Formula  System  Functional  Length of the breaking C-O bond in the transition state [Å]  Modulus of the imaginary harmonic frequency of the transition structure on a rigid slab [cm⁻¹]  q_ads(TS), net Bader charge [e]  Zero-point energy correction to the forward activation energy [eV]
reaction HCHO* → CH2* + O* on Ru(0001) precovered with 0.6 p-cymene per nm²  1.59 nm² cell, cymene: p-cymene  rev-vdW-DF2  1.97  480  -0.89  -0.08